Calculated properties

Calculations on the reaction B(CH3)3(g) → B(CH3)2* + CH3* (dissociative adsorption) at the two atoms of one dimer (bare Si and bare Si) on otherwise hydrogen-covered, 2×1-reconstructed (001) surface of silicon (lateral cell size 2.36 nm²) with rev-vdW-DF2//r2SCAN+rVV10 (remark: not checked against measurements) yield an adsorption energy before reaction (negative if bound) of -0.48 eV and a reaction energy (from the separated reactants to the product) of -2.07 eV.
With HSE06-D3(BJ)//r2SCAN+rVV10, we obtain for the reaction O-SiH2(NEt2)* + H → O-SiH2(NEtCHMe)* + H2 (hydrogen abstraction by a radical; following O-H* + SiH2(NEt2)2 → O-SiH2(NEt2)* + HNEt2; the grafted Si is bonded to one O of the surface) on low-cristobalite SiO2(101) carrying 4.9 single (Q³) SiOH groups per 100 Å² (lateral cell size 1.63 nm²) (remark: not checked against measurements; no other adsorption site was searched) an adsorption energy before reaction (negative if bound) of 0.05 eV.